Computed values

| Formula | System | Method | Remark | Result |
|---|---|---|---|---|
| Be substituting for Cu in amorphous Cu₅₀Ta₅₀ | averaged over sites | r2SCAN | not checked against measurements; a learned potential made the glass; only 2 sites gave a value; sites were chosen for an easy hop of the host's atom | dopant–vacancy pair binding energy, adjacent Cu vacancy, positive if attractive 0.05 eV; hopping barrier to a neighbouring vacant Cu site 0.82 eV |
| Ti substituting for Cu in amorphous Cu₅₀Ta₅₀ | averaged over sites | PBEsol on r2SCAN geometries | not checked against measurements; a learned potential made the glass; only 1 site gave a value; sites were chosen for an easy hop of the host's atom | dopant–vacancy pair binding energy, adjacent Cu vacancy, positive if attractive -0.14 eV |
| Zn on Cu's site in amorphous Cu50Zr50 | mean over sites | r2SCAN | not checked against measurements; a learned potential made the glass; only 1 site gave a value; sites were chosen for an easy hop of the host's atom | dopant–vacancy pair binding energy, adjacent Cu vacancy, positive if attractive -0.02 eV |